Computed values

Crystal & Symmetry & Case & Theory & Remark & Result \\
\hline
TiPt8 & #139 & Fuchs–Sondheimer p = 0, no grain-boundary scattering, averaged over orientations & r2SCAN + a Boltzmann size-effect model & not checked against measurements; its bulk resistivity comes from a calculation that missed its lab check & resistivity of a 5 nm wide square wire at 295 K 28.5 μΩ-cm; resistivity of a 10 nm wide square wire at 295 K 20.4 μΩ-cm; resistivity of a 20 nm wide square wire at 295 K 16.2 μΩ-cm; resistivity of a 50 nm wide square wire at 295 K 13.8 μΩ-cm \\
MgAg2In & #225 & (111) single crystal, in-plane transport perpendicular to [10-1], fully diffuse surface scattering (p = 0) & r2SCAN + a Boltzmann size-effect model & not checked against measurements; its bulk resistivity comes from a calculation that missed its lab check; the lattice has imaginary phonons at 295 K in one or more functionals & resistivity of a 5 nm wide square wire at 295 K 28.8 μΩ-cm; resistivity of a 10 nm wide square wire at 295 K 17.5 μΩ-cm; resistivity of a 20 nm wide square wire at 295 K 11.7 μΩ-cm \\
FeB-type HfSi & #62 & (010) single crystal, in-plane transport perpendicular to [001], fully diffuse surface scattering (p = 0) & r2SCAN + a Boltzmann size-effect model & not checked against measurements; its bulk resistivity comes from a calculation that missed its lab check & resistivity of a 5 nm wide square wire at 295 K 84.3 μΩ-cm; resistivity of a 10 nm wide square wire at 295 K 51.3 μΩ-cm; resistivity of a 20 nm wide square wire at 295 K 34.4 μΩ-cm \\
Ni5Al3 & #65 & upper face (100), I along [001], single grain, diffuse surfaces (p = 0), lattice parameters with a less than b & r2SCAN + a Boltzmann size-effect model & not checked against measurements; its bulk resistivity comes from a calculation that missed its lab check & resistivity of a 5 nm wide square wire at 295 K 29.4 μΩ-cm; resistivity of a 10 nm wide square wire at 295 K 20.4 μΩ-cm; resistivity of a 20 nm wide square wire at 295 K 15.6 μΩ-cm \\
Li2AuGa & #216 & (001) single crystal, in-plane transport perpendicular to [110], fully diffuse surface scattering (p = 0) & r2SCAN + a Boltzmann size-effect model & not checked against measurements; its bulk resistivity comes from a calculation that missed its lab check & resistivity of a 5 nm wide square wire at 295 K 26.3 μΩ-cm; resistivity of a 10 nm wide square wire at 295 K 17.1 μΩ-cm; resistivity of a 20 nm wide square wire at 295 K 12.6 μΩ-cm \\
B20 RhSi & P213 & (110) top surface, current in that plane and perpendicular to [001], single crystal with fully diffuse surfaces & r2SCAN + a Boltzmann size-effect model & not checked against measurements; its bulk resistivity comes from a calculation that missed its lab check; leaves out conduction by topological surface states & resistivity of a 5 nm wide square wire at 295 K 230 μΩ-cm; resistivity of a 10 nm wide square wire at 295 K 149 μΩ-cm; resistivity of a 20 nm wide square wire at 295 K 107 μΩ-cm \\
LuNi4B & #191 & Fuchs–Sondheimer p = 0, no grain-boundary scattering, averaged over orientations & r2SCAN + spin-orbit coupling + a Boltzmann size-effect model & not checked against measurements; its bulk resistivity comes from a calculation that missed its lab check & resistivity of a 5 nm wide square wire at 295 K 60.7 μΩ-cm; resistivity of a 10 nm wide square wire at 295 K 41.0 μΩ-cm; resistivity of a 20 nm wide square wire at 295 K 31.0 μΩ-cm; resistivity of a 50 nm wide square wire at 295 K 25.2 μΩ-cm \\
4H-Ag & P63/mmc & (10-10) top surface, current along [-12-10], single crystal with fully diffuse surfaces & r2SCAN + a Boltzmann size-effect model & not checked against measurements & resistivity of a 5 nm wide square wire at 295 K 13.4 μΩ-cm; resistivity of a 10 nm wide square wire at 295 K 8.03 μΩ-cm; resistivity of a 20 nm wide square wire at 295 K 5.19 μΩ-cm \\
MgNiGe & Pnma & (100) top surface, current along [010], single crystal with fully diffuse surfaces & r2SCAN + a Boltzmann size-effect model & not checked against measurements; its bulk resistivity comes from a calculation that missed its lab check & resistivity of a 5 nm wide square wire at 295 K 30.3 μΩ-cm; resistivity of a 10 nm wide square wire at 295 K 21.4 μΩ-cm; resistivity of a 20 nm wide square wire at 295 K 16.9 μΩ-cm \\
WAlB & Cmcm & (101) top surface, current in that plane and perpendicular to [10-1], single crystal with fully diffuse surfaces & r2SCAN + a Boltzmann size-effect model & not checked against measurements; its bulk resistivity comes from a calculation that missed its lab check & resistivity of a 5 nm wide square wire at 295 K 198 μΩ-cm; resistivity of a 10 nm wide square wire at 295 K 127 μΩ-cm; resistivity of a 20 nm wide square wire at 295 K 90.5 μΩ-cm \\
ScCu2 & #139 & (110) surface orientation, [1-10] transport direction, no grain boundaries, purely diffuse surface scattering & r2SCAN + a Boltzmann size-effect model & not checked against measurements; its bulk resistivity comes from a calculation that missed its lab check & resistivity of a 5 nm wide square wire at 295 K 40.7 μΩ-cm; resistivity of a 10 nm wide square wire at 295 K 26.0 μΩ-cm; resistivity of a 20 nm wide square wire at 295 K 18.6 μΩ-cm \\
TiNi2Cu & #59 & orientation average, monocrystalline, completely diffuse surface scattering, lattice constant a < b & r2SCAN + a Boltzmann size-effect model & not checked against measurements; its bulk resistivity comes from a calculation that missed its lab check & resistivity of a 5 nm wide square wire at 295 K 45.9 μΩ-cm; resistivity of a 10 nm wide square wire at 295 K 31.2 μΩ-cm; resistivity of a 20 nm wide square wire at 295 K 23.8 μΩ-cm; resistivity of a 50 nm wide square wire at 295 K 19.5 μΩ-cm \\